| Formula | Symmetry | System | Functional | Result | experiment |
|---|---|---|---|---|---|
| CdI2-type stannic selenide | - | - | PBEsol+D3(BJ) | strong-absorption onset (α = 10 μm⁻¹) 1.280 eV; R at 589 nm 49.11 %; refractive index at 589 nm 4.451; extinction coefficient κ (λ = 589 nm) 2.296; refractive index at 193 nm 1.252; extinction coefficient κ (λ = 193 nm) 2.388 | refractive index = 3.26 (at 589 nm, middle principal value) |
| tetragonal MgCd₃O₄ | I4/mmm | - | DFT (r2SCAN) | strong-absorption onset (α = 10 μm⁻¹) 2.632 eV; R at 589 nm 18.13 %; refractive index at 589 nm 2.453; extinction coefficient κ (λ = 589 nm) 0.247; refractive index at 193 nm 1.872; extinction coefficient κ (λ = 193 nm) 0.837 | - |
| LiNbO3 | P4mm | - | DFT (r2SCAN) | strong-absorption onset (α = 10 μm⁻¹) 4.195 eV; R at 589 nm 14.12 %; refractive index at 589 nm 2.204; extinction coefficient κ (λ = 589 nm) 0.000; refractive index at 193 nm 1.458; extinction coefficient κ (λ = 193 nm) 1.689 | LiNbO3 (R3c): refractive index = 2.3 (single crystal, birefringent) |
| tetragonal PbBiO₂I (lead bismuth oxyiodide) | I4mm | - | DFT (PBEsol) | strong-absorption onset (α = 10 μm⁻¹) 2.550 eV; R at 589 nm 28.88 %; refractive index at 589 nm 3.322; extinction coefficient κ (λ = 589 nm) 0.053; refractive index at 193 nm 1.778; extinction coefficient κ (λ = 193 nm) 1.908 | - |
| alpha-silver gallate | - | - | WC | strong-absorption onset (α = 10 μm⁻¹) 2.848 eV; R at 589 nm 22.77 %; refractive index at 589 nm 2.825; extinction coefficient κ (λ = 589 nm) 0.015; refractive index at 193 nm 1.319; extinction coefficient κ (λ = 193 nm) 0.676 | - |
| GaSb2O4Br | P4/mmm | on the lattice of InSb2O4Br | M11 | strong-absorption onset (α = 10 μm⁻¹) 7.567 eV; R at 589 nm 10.70 %; refractive index at 589 nm 1.972; extinction coefficient κ (λ = 589 nm) 0.000; refractive index at 193 nm 2.297; extinction coefficient κ (λ = 193 nm) 0.000 | - |
| monoclinic Sc₃Rb₂CuO₆ | C2/m | - | hybrid DFT (HSE06) | strong-absorption onset (α = 10 μm⁻¹) 5.370 eV; R at 589 nm 10.12 %; refractive index at 589 nm 1.933; extinction coefficient κ (λ = 589 nm) 0.000; refractive index at 193 nm 2.470; extinction coefficient κ (λ = 193 nm) 0.701 | - |
| hexagonal Mg₅CdO₆ | P6̄m2 | - | DFT (r2SCAN) | strong-absorption onset (α = 10 μm⁻¹) 4.926 eV; R at 589 nm 8.839 %; refractive index at 589 nm 1.846; extinction coefficient κ (λ = 589 nm) 0.003; refractive index at 193 nm 1.872; extinction coefficient κ (λ = 193 nm) 0.373 | - |
| cubic CsRbHgTe | F4̄3m | - | hybrid DFT (HSE06) | strong-absorption onset (α = 10 μm⁻¹) 2.694 eV; R at 589 nm 20.57 %; refractive index at 589 nm 2.660; refractive index at 193 nm 2.162; extinction coefficient κ (λ = 193 nm) 0.953 | - |
| tetragonal YAgF₄ | P4/mmm | keeping the LaAgF₄ lattice | PBE0-1/3 | strong-absorption onset (α = 10 μm⁻¹) 9.142 eV; R at 589 nm 3.534 %; refractive index at 589 nm 1.463; extinction coefficient κ (λ = 589 nm) 0.000; refractive index at 193 nm 1.556; extinction coefficient κ (λ = 193 nm) 0.000 | - |
| cubic Cs₂TiTeO₆ | Fm3̄m | - | DFT (r2SCAN) | strong-absorption onset (α = 10 μm⁻¹) 2.347 eV; R at 589 nm 25.58 %; extinction coefficient κ (λ = 589 nm) 0.212 | - |
| tetragonal SrMg₂Sb₂ | I4/mmm | keeping the SrMg₂Bi₂ lattice | SCAN | strong-absorption onset (α = 10 μm⁻¹) 1.906 eV; R at 589 nm 44.93 %; refractive index at 589 nm 4.741; extinction coefficient κ (λ = 589 nm) 1.216; refractive index at 193 nm 0.721; extinction coefficient κ (λ = 193 nm) 2.028 | - |